Simulation summary

orthorhombic Ag3 Cu1 In4 (Pmm2) / PET-OMat-S (machine-learned potential) / formation energy 0.0 eV/atom
Li3SbS4 (I-42m) / GGA-PBEsol / formation energy -0.8 eV/atom
tetragonal I2 Li4 Pb1 Se2 (P4/mmm) / WC (remark: doubtful: it includes the strain energy of another functional's geometry) / formation energy -1.0 eV/atom
Heusler MnNi2Ge / MACE-MPA-0 (machine-learned potential) / formation energy -0.2 eV/atom
trigonal Cd1 In5 Li6 (P3m1) / GGA-PBE (remark: doubtful: it includes the strain energy of another functional's geometry) / formation energy -0.3 eV/atom
monoclinic Ge1 Pd4 Si3 (P21) / r²SCAN / formation energy -0.5 eV/atom
cubic B6 Co22 In1 (Fm-3m) / GGA-PBE / formation energy -0.1 eV/atom
Ti2PdNiSi4 (Pm) / revPBE (remark: doubtful: it includes the strain energy of another functional's geometry) / formation energy -0.4 eV/atom
rhombohedral yttrium orthoaluminate (R-3c) / TPSS / formation energy -3.4 eV/atom [expt.: YAlO3 (perovskite, Pnma): formation enthalpy -1813.4 kJ/mol (298 K)]
trigonal C2 K2 Pt1 (P-3m1) / MACE-MPA-0 (machine-learned potential) / formation energy -0.2 eV/atom
C15 MgZn2 (Fd-3m) / GGA-PBEsol / formation energy -0.1 eV/atom [expt.: MgZn2 (MgZn2 type (C14), P63/mmc): formation enthalpy -32.7 kJ/mol (298 K)]
rock-salt AlSb (Fm-3m) / PET-MAD-S 1.6 (machine-learned potential) / formation energy 0.0 eV/atom [expt.: AlSb (zincblende, F-43m): formation enthalpy -50.2 kJ/mol (300 K)]
InBP2 (P3m1) / r²SCAN+D3(BJ) / formation energy 0.1 eV/atom
cubic ScPb2TaO6 / GGA-PBEsol / formation energy -2.4 eV/atom
tetragonal Ag4 Ge1 S2 Se2 (P-421m) / LDA / formation energy 0.0 eV/atom
Sr2TiSnO6 (P4/mmm) / LAK (remark: doubtful: it includes the strain energy of another functional's geometry) / formation energy -3.0 eV/atom
orthorhombic Cd1 Hg1 S3 Zn1 (Imm2) / PW91 (remark: doubtful: it includes the strain energy of another functional's geometry) / formation energy -0.5 eV/atom
NaGeI3 (P21/m) / LDA (remark: doubtful: it includes the strain energy of another functional's geometry) / formation energy -0.9 eV/atom
In1 Sb3 Te6, free-standing 2D crystal / PET-OMAD-S (machine-learned potential) / formation energy -0.1 eV/atom
monoclinic Br2 Li1 N2 Sc1 (P21/c) / GGA-PBE / formation energy -1.1 eV/atom
cubic Ba1 O6 Pb1 Ti2 (Fm-3m) / GGA-PBEsol / formation energy -2.8 eV/atom
tetragonal Ge2 Hf1 O8 Zr1 (I-4) / GGA-PBE / formation energy -2.5 eV/atom
orthorhombic Co3 Fe3 Pt2 (Pmmm) / vdW-DF-cx (remark: doubtful: it includes the strain energy of another functional's geometry) / formation energy -0.1 eV/atom
Mg5Zn2S7 (Immm) / vdW-DF-cx / formation energy -1.4 eV/atom
monoclinic Ba2BiTaO6 / GGA-PBEsol / formation energy -2.6 eV/atom
2H-WSSe / LDA / formation energy -0.8 eV/atom
rhombohedral N3 Ta2 W1 (R32) / r²SCAN / formation energy -1.0 eV/atom
GaAlNSb (Pmc21) / GGA-PBE / formation energy -0.2 eV/atom
trigonal C2 Hf1 Sn1 (P3m1) / r²SCAN (remark: doubtful: it includes the strain energy of another functional's geometry) / formation energy 0.1 eV/atom
trigonal B1 Ga1 N3 Sc1 (P3m1) / revPBE (remark: doubtful: it includes the strain energy of another functional's geometry) / formation energy -0.4 eV/atom
MgScV3O8 (Cc) / PBE+U / formation energy -2.9 eV/atom
orthorhombic Gd1 Ge1 Ni1 (Pnma) / PBE+U / formation energy -0.7 eV/atom